We ran r2SCAN+U on CrMoF5 [P21/c] and found that its E_form is -2.67 eV/atom.
When MgSnGe2Cl8 [No. 2] is calculated with r2SCAN+rVV10, the E_form is -1.28 eV/atom.
When Li2UZr2Se6 [No. 12] is calculated with r2SCAN meta-GGA, the E_form is -1.56 eV/atom.
We ran r2SCAN meta-GGA on Ti2Mn4Ge3C3 [No. 15] and found that its E_form is -0.33 eV/atom.
When BaAu5Ga2 [No. 71] is calculated with r2SCAN meta-GGA, the E_form is -0.43 eV/atom.
When MoO(HSO4)(SO4) [No. 14] is calculated with r2SCAN+U+rVV10, the E_form is -1.52 eV/atom.
When La2Fe14C [No. 136] is calculated with r2SCAN meta-GGA, the E_form is 0.04 eV/atom.
When BiCuCr2O8 [No. 119] is calculated with r2SCAN+U, the E_form is -1.45 eV/atom.
When Nb3Ni20B6 [Fm-3m] is calculated with r2SCAN meta-GGA, the E_form is -0.36 eV/atom.
When Sr6RhCu [No. 163] is calculated with r2SCAN meta-GGA, the E_form is -0.10 eV/atom.
When LaZrNi2As2 [No. 164] is calculated with r2SCAN meta-GGA, the E_form is -1.05 eV/atom.
When Ni2RhPt3 [No. 123] is calculated with r2SCAN meta-GGA, the E_form is -0.10 eV/atom.
When CsPr(SO4)2 [Pnna] is calculated with r2SCAN meta-GGA, the E_form is -2.27 eV/atom.
We ran r2SCAN meta-GGA on Hf2ZrPd4Si4 [No. 71] and found that its E_form is -0.90 eV/atom.
When HfZrCN [No. 160] is calculated with r2SCAN meta-GGA, the E_form is -1.54 eV/atom.
When HfZrIn [No. 107] is calculated with r2SCAN meta-GGA, the E_form is -0.26 eV/atom.
We ran r2SCAN meta-GGA on MoRh6Pt2 [No. 12] and found that its E_form is -0.15 eV/atom.
When VCo7 [No. 225] is calculated with r2SCAN meta-GGA, the E_form is 0.02 eV/atom.
We ran r2SCAN meta-GGA on LaNiRhSnP [No. 129] and found that its E_form is -0.93 eV/atom.
We ran r2SCAN meta-GGA on GdWO4I [No. 12] and found that its E_form is -2.58 eV/atom.
We ran r2SCAN+U on CaMn3O(PO4)3 [No. 11] and found that its E_form is -2.51 eV/atom.
When SrBi2FeO6 [R3] is calculated with r2SCAN+U, the E_form is -1.69 eV/atom.
When BaNiAl4 [No. 63] is calculated with r2SCAN meta-GGA, the E_form is -0.26 eV/atom.
When Ca2Ag2In [No. 15] is calculated with r2SCAN meta-GGA, the E_form is -0.42 eV/atom.
We ran r2SCAN meta-GGA on RbK2YF6 [No. 14] and found that its E_form is -3.56 eV/atom.
We ran r2SCAN meta-GGA on YZr2Ti2 [P4/mbm] and found that its E_form is 0.12 eV/atom.
When SrNiN3 [C2/m] is calculated with r2SCAN meta-GGA, the E_form is -0.34 eV/atom.
We ran r2SCAN+rVV10 on K3CrNp3S8 [No. 166] and found that its E_form is -1.72 eV/atom.
We ran r2SCAN+U on K2NaUBr8 [No. 10] and found that its E_form is -1.60 eV/atom.
We ran r2SCAN meta-GGA on CaZrTi2O7 [No. 15] and found that its E_form is -3.50 eV/atom. As measured, CaZrTi2O7 (C2/c) has a formation enthalpy of -3713.8 kJ/mol (zirconolite, 298.15 K, oxide melt solution calorimetry).
When Mg5Zr [C2/m] is calculated with r2SCAN meta-GGA, the E_form is 0.03 eV/atom.
We ran r2SCAN meta-GGA on LaNiAs2 [No. 119] and found that its E_form is -1.03 eV/atom.